## amorphous Ga-Zn mixed oxide with a molar Ga-to-Zn ratio of 1:5, O atom (bonded to 4 Zn; 3.04 Å from the defect) at an O vacancy (charge +2; the missing O was bonded to 4 Zn; nearest metals Zn at 2.1 Å, Zn at 2.4 Å, Zn at 2.6 Å, Zn at 3.0 Å and Ga at 3.2 Å)
r2SCAN results
remark: such values missed their lab check; a learned potential made the glass; includes a lasting rearrangement of the glass; the sign means little, as η is near 1
C_Q(¹⁷O): -2.78 MHz
EFG tensor asymmetry: 0.96

## hydroxylated anatase TiO2(001), with 4.7 terminal OH per nm², reaction O-Ti(NMe2)3* + O3 → O-Ti(NMe2)2(NMeCH2-OOOH)* (oxidant's insertion; following O-H* + Ti(NMe2)4 → O-Ti(NMe2)3* + HNMe2; the grafted Ti is bonded to one O of the surface), 1.28 nm² cell
r2SCAN+rVV10 results
remark: the starting surface has a lower form
product-state bond length of the newly formed C–O bond: 1.51 Å
product-state bond length of the newly formed H–O bond: 0.98 Å

## gallium vacancy near the heterointerface of pseudomorphic Al0.5Ga0.5N grown on GaN(0001), depth 3.6 Å in GaN, interface 1 = Ga-polar (0001) GaN meeting Al0.5Ga0.5N, 4 N nearest neighbours
HISS results
remark: one site in one model; the defect moves or rebonds away from this site; includes a wider rearrangement of the stack; the same calculation in HSE06 missed its lab check
ε(+4/+3) − E_VBM, GaN: 0.55 eV

## amorphous In-Zn mixed oxide with a molar In-to-Zn ratio of 2:1, H atom (neighbours Zn at 1.64 Å (which has 4 O); nearest O at 2.69 and 2.83 Å) at interstitial H (charge -1; as H on metal; nearest metals Zn at 1.6 Å, Zn at 2.4 Å, In at 2.7 Å, In at 3.3 Å and In at 3.4 Å)
r2SCAN results
remark: such values missed their lab check, which had only other elements; a learned potential made the glass; usually not the lowest form at this charge
²H QCC (C_Q): 0.053 MHz
EFG tensor asymmetry: 0.14

## wurtzite ZnO [P6_3mc], (Ag_Zn + V_Zn) complex, charge 0, spin 1/2, about Cs symmetry, nucleus: Zn with 4 O at 1.96 to 1.98 Å, 4.39 Å from the atom with the most spin, mean of 2 alike
PBEsol on HSE06 geometries results
remark: not a gapped ground state in this method; the isotropic part lacks core polarization
isotropic part of the zinc-67 hyperfine coupling: -2.39 MHz
axial hyperfine parameter b(⁶⁷Zn) (where A∥ = a + 2b): 0.40 MHz

## m-ZrO2, Sr_Zr center, N↑ − N↓ equivalent to 0 μB at q = 0 and 1 μB at q = -1, higher-lying local minimum at q = 0
DD-r2SCAN results
remark: one charge is never the lowest (negative U)
acceptor ionization energy (1-/0): 1.53 eV
(1-/0) CTL below the CBM: 4.48 eV

## gas-phase reaction GaMe2(NiPr2) → GaHMe2 + iPrN=CMe2
transition-state theory on PBE0-D3(BJ) results
remark: not checked against measurements
log10 of the first-order rate coefficient at the high-pressure limit, in s⁻¹, at 200 °C: -1.6
log10 of the first-order rate coefficient at the high-pressure limit, in s⁻¹, at 300 °C: 1.0
log10 of the first-order rate coefficient at the high-pressure limit, in s⁻¹, at 400 °C: 2.9

## (2×1)-reconstructed Si(100) carrying one Cl on every dimer atom, etch step (*Si)2(*SiCl)SiCl + Cl(g) → (*Si)(*SiCl)SiCl2 + *Si• (Cl• breaking the Si-Si back bond; biaxially strained by +2%), 1.23 nm² supercell
rev-vdW-DF2//r2SCAN+rVV10 results
remark: r2SCAN+rVV10 missed its lab check on barriers; a barrierless path may exist; semilocal DFT tends to lower or remove radicals' barriers; the saddle may be that of another motion
activation energy from the adsorbed state: 0.02 eV
activation barrier in the reverse direction: 1.14 eV

## As dangling bond backed by one each of As, Ga and In, with an Cl atom added, near the interface of Al2O3 on As-terminated In0.5Ga0.5As(001), 1.3 Å from interface 2 on the In0.5Ga0.5As side, bottom As-terminated In0.5Ga0.5As(001) surface in contact with Al2O3
HSE06 results
remark: one site in one model; the site was built around H, so may be tight; a lower structure may be missing; the passivant doesn't stay bonded at the defect; the defect moves or rebonds away from this site; not checked against measurements
binding energy of Cl relative to a free Cl atom (positive if bound), charge state -1 before and after binding: 2.32 eV
Cl binding energy Eb (free-atom reference, positive if bound, EF at In0.5Ga0.5As midgap): 2.32 eV
energy released on binding a free Cl atom with the Fermi level at the bottom of the In0.5Ga0.5As conduction band: 2.33 eV

## gas-phase dissociative electron attachment e⁻ + Ta(CH2SiMe3)Cl4 → TaCl4 + CH2SiMe3⁻
ωB97M-V//ωB97X-D3(BJ) results
remark: not checked against measurements
minimum energy thermochemically required for the reaction at 0 K: 1.68 eV

## cubic ordered In0.25Al0.75As [P-43m], Cr_In center, ordered phase of the alloy
DD-RSH-CAM results
remark: this method missed its lab check on levels
E_ZPL (electron capture, initial charge 0): 1.56 eV
Franck–Condon relaxation energy on electron trapping by the 0 charge state: 0.21 eV
average phonon energy ⟨ħω⟩ for electron trapping at a defect of charge 0: 31 meV
lower bound to the Huang-Rhys S factor for electron capture at a centre in charge state 0: 6.7
classical barrier height Eb for radiationless electron capture at defect charge 0: 2.23 eV
free-to-bound emission peak (radiative electron capture, initial q = 0): 1.35 eV

## GaAl3P4 [P-43m], Ni on Ga's site, an ordered alloy
r2SCAN results
minimum Ni–P interatomic distance in charge state 0: 2.28 Å
off-center distance of the Ni dopant, charge state 0: 0.01 Å
minimum Ni–P interatomic distance in charge state -1: 2.27 Å
off-center distance of the Ni dopant, charge state -1: 0.13 Å
minimum Ni–P interatomic distance in charge state -2: 2.26 Å
off-center distance of the Ni dopant, charge state -2: 0.02 Å

## amorphous AlOF, ligand transfer F* + Sn(acac)2 → acac* + SnF(acac), which hands acac to a top Al atom (originally bonded to 4 F and 2 O), 1.39 nm² cell
ωB97M-V//r2SCAN+rVV10 results
remark: r2SCAN+rVV10 missed its lab check on barriers; a lower path may exist; crowded by its periodic images; one site of one small amorphous model; the saddle covers only part of the step; the saddle may be that of another motion; the starting site has a lower form
relative energy of the transition state, with the separated reactants as zero: 0.15 eV

## CH2CHCCH_ads → CH2CHCC_ads + H_ads on aluminum-terminated Ni2Al3(10-11)
harmonic transition-state theory on RPBE//rev-vdW-DF2 results
log10 kf(200 °C) in s⁻¹: -2.5
log10 kf(300 °C) in s⁻¹: 0.4
log10 kf(400 °C) in s⁻¹: 2.3
log10 of the reverse rate coefficient in s⁻¹ per surface site at 300 °C, for unit coverages of the reacting species: 2.8
log10 of the reactive sticking probability at 300 °C: 0.0

## zinc-blende GaAs [F-43m], (As_Ga + Ga_As) complex, net charge 0 e
r2SCAN results
remark: such values missed their lab check, which had only other elements; one k-point can split like atoms by about 0.3 eV
initial-state Ga 2p BE shift vs. pristine bulk (one atom, 1.2 Å from defect center): -1.36 eV
average change in gallium 2p binding energy from its perfect-crystal value for 3 atoms 3.0 Å from the defect center (initial-state approximation): -0.66 eV
average change in gallium 2p binding energy from its perfect-crystal value for 5 atoms 4.2 Å from the defect center (initial-state approximation): 0.13 eV

## reaction Hf(N(CH3)2)3(Cp)* + H* → Hf(N(CH3)2)2(Cp)* + HN(CH3)2* on Si-terminated HfSi(210) (axes b < c < a)
RPBE//rev-vdW-DF2 results
remark: only an estimate, as no saddle converged
activation energy relative to the separately adsorbed reactants: 1.77 eV

## amorphous In-Ga oxide (In:Ga = 2:1), Ga atom (bonded to 4 O; 2.86 Å from the defect) at interstitial H (charge +1; as a hydroxyl; nearest metals Ga at 2.4 Å, In at 2.6 Å, Ga at 2.9 Å, In at 2.9 Å and In at 3.1 Å)
r2SCAN results
remark: such values missed their lab check; a learned potential made the glass
quadrupole interaction constant C_Q of the ⁷¹Ga nucleus: 13.5 MHz
EFG tensor asymmetry: 0.70

## the aqueous oxidation of the Si-Ge bond of Si(GeH3)2(OH)-GeH3 (a cluster model of SiGe) by H2O2 with NH3, 3 further explicit waters, etchant at 1 mol/L, its parts already together, multistep oxidation
r2SCAN-D4/SMD//B3LYP-D4 results
remark: this method missed its lab check; the change with temperature is unreliable; ωB97M-V's barriers for Ge and SiGe are far above those from measured etch rates
base-10 logarithm of the per-bond Eyring rate in s⁻¹ at 80 °C and a pre-associated etchant concentration of 1 mol L⁻¹: 2.0

## the reaction CHCNH2* → CHCNH* + H* on Al/Cu-terminated θ-CuAl2(101)
r2SCAN+rVV10//rev-vdW-DF2 results
remark: the same calculation in rev-vdW-DF2 missed its lab check; the surface itself rearranges
ETS − EIS, with the adsorbed reactant as initial state: 1.39 eV
ETS relative to the gas-phase reactant: -1.36 eV

## RuOF4 on C2H5-precovered Ru(0001) (4.9 C2H5/nm²), supercell area of 1.02 nm²
r2SCAN+rVV10//rev-vdW-DF2 results
remark: the same calculation in rev-vdW-DF2 missed its lab check on clean surfaces; the layer has a lower arrangement that the search missed; the search may have missed a lower arrangement of the layer
ΔE_ads (negative for stable adsorption): -5.60 eV
adsorption energy difference from the bare surface (positive if weaker): -0.20 eV

## the gas-phase dissociative electron attachment e⁻ + Ru(allyl)I(CO) → Ru(allyl)(CO)⁻ + I
CCSD(T)//ωB97X-D3(BJ) results
remark: not checked against measurements; some of this molecule's thresholds have a large triples correction; a ground state's spin is unsure
minimum energy thermochemically required for the reaction at 0 K: 1.75 eV

## amorphous In3GaZn2O8 capped with amorphous Al2O3, In atom (bonded to 4 O at 2.06 to 2.22 Å and 1 N at 2.16 Å; bonded to the added N; 6.4 Å into the amorphous In3GaZn2O8 from the interface) at an O vacancy with added N (charge -1; 6.8 Å into the amorphous In3GaZn2O8 from the interface) in a stack
PBEsol ΔSCF on HSE06 geometries results
remark: atoms' shifts narrowly missed their lab check; one small model of the interface; includes a wider rearrangement of the stack
ΔBE (In 3d, same atom, with defect minus without): -0.22 eV
initial-state contribution to the In 3d core-level shift relative to the same atom without the defect: -0.11 eV
final-state term of ΔEB(In 3d) relative to the same atom in the defect-free model: -0.11 eV

## Mo (bcc) sigma-5 (210)[001] symmetric tilt boundary containing Sb, 0.89 nm² per solute atom
PBEsol results
remark: only its sign in r2SCAN was checked against measurements
Rice-Wang embrittlement energy per solute atom, signed negative for embrittlers and positive for cohesion enhancers, solute not redistributed after cleavage: -1.86 eV

## amorphous SiO2 with 4.1 OH per nm², band of the Si-O stretch of O bonded to Hf and Si (mixed with the Si-O stretch of OH bonded to Si; antisymmetric Hf-O stretch of O bonded to Hf and Si; the lower in wavenumber of 2 such; one mode per cell) at the reacting site after the step O-H* + O-HfCl3* → (O)2HfCl2* + HCl (earlier: HfCl4 binds at O-H and loses Cl as HCl), 1.5 nm² cell
rev-vdW-DF2 results
remark: such values missed their lab check in r2SCAN+rVV10; one small patch, and a learned potential made the glass; the product may have lower forms
harmonic frequency: 954 cm⁻¹